First-principles data

| Compound | Symmetry | Case | Method | Remark | Result |
|---|---|---|---|---|---|
| ordered ZnS0.2Se0.6Te0.2 | Imm2 | - | PBE | doubtful | hole effective mass (harmonic mean over directions) 0.247 mₑ |
| LaLuTaNbO8 | P2 | +2% biaxial strain in the (010) plane | PBEsol | - | hole effective mass (harmonic mean over directions) 1.872 mₑ; E(ε) − E(0) 9.092 meV/atom; ⟨σ∥⟩ (tension positive) 5.840 GPa |
| ordered Mg0.5Zn0.5O | R3m | biaxially strained by +1.2% in the (0001) plane | LDA | doubtful | hole effective mass (harmonic mean over directions) 0.722 mₑ |
| orthorhombic tridymite (SiO2) | C2221 | - | r2SCAN | doubtful | hole effective mass (harmonic mean over directions) 2.694 mₑ |
| Mg2HfTiO6 | Fm-3m | - | PBE | doubtful | hole effective mass (harmonic mean over directions) 1.547 mₑ |
| CdCO3 | R-3c | at the lattice parameters of MgCO3 | r²SCAN+rVV10 | - | hole effective mass (harmonic mean over directions) 1.423 mₑ |
| rutile SnO2 | P4_2/mnm | - | WC | - | hole effective mass (harmonic mean over directions) 1.393 mₑ |
| ordered In0.375Ga0.625N | Pm | - | LDA | - | hole effective mass (harmonic mean over directions) 0.286 mₑ |